DFT results

Q: What does r2SCAN+rVV10 give for the etch step (*N)(*O)2Si(NH2) + H2O(g) → (*N)(*O)2Si(OH) + NH3(g) (H2O replacing NH2) on amorphous Si2N2O with NH2, OH and NH surface densities of 1.7, 3.4 and 3.4 nm⁻², respectively (reacting Si: initial d(Si-O) = 1.63, 1.64 Å, d(Si-N) = 1.71, 1.72 Å, 1.71 Å bond broken, 1.18 nm² supercell) (remark: its edge-sharing tetrahedra may be unusually reactive; one patch of a glass that a learned potential made; one site of one small amorphous model; the surface is metastable, as it has a lower form)?
A: The new Si-O bond length in the product is 1.63 angstrom.

Task: estimate the r2SCAN+rVV10 result for the reaction NH2* + H2O2 → OOH* + NH3 (surface group's replacement) on amorphous Si3N4 with 4.3 NH2 and 4.3 NH per nm² (simulation cell of area 1.16 nm²) (remark: its edge-sharing tetrahedra may be unusually reactive; one patch of a glass that a learned potential made).
Answer: new Si-O bond length in the product 1.69 angstrom

Task: estimate the r2SCAN+rVV10 result for the reaction O-H* + SiH3(NiPr2) → O-SiH3* + HNiPr2 (first ligand exchange) on AlN(10-10), with one OH on each top Al and one H on each top N (0.93 nm² cell).
Answer: length of the newly formed Si-O bond in the product 1.62 angstrom

Task: estimate the r2SCAN+rVV10 result for the reaction O-H* + Si2Cl6 → O-Si(SiCl3)Cl2* + HCl (first ligand exchange; SiCl3 = trichlorosilyl) on Si0.5Ge0.5(100), with OH on each dimer's Si and H on its Ge, on alternate sides of the row (surface supercell of 1.22 nm²) (remark: one random arrangement of the alloy).
Answer: length of the newly formed Si-O bond in the product 1.60 angstrom

Task: estimate the r2SCAN+rVV10 result for the etch step (*CH2)2(*O)SiF + H2O(g) → (*CH2)2SiF(OH) + *OH (H2O breaking the Si-O back bond; CH2 in place of two of the site's O neighbours) on α-cristobalite SiO2(101) at a single-silanol coverage of 4.9 groups/nm² (in-plane cell area of 1.63 nm²).
Answer: new Si-O bond length in the product 1.68 angstrom and new O-H bond length in the product 0.97 angstrom

Task: estimate the r2SCAN+rVV10 result for the etch step (*Si)(*SiH)2SiBr + H2O(g) → (*Si)(*SiH)SiBr(OH) + *SiH2 (H2O breaking the Si-Si chain bond) on Si(110) surface with each topmost Si atom bonded to one H atom (in-plane cell area of 1.25 nm²).
Answer: new Si-O bond length in the product 1.67 angstrom and new Si-H bond length in the product 1.52 angstrom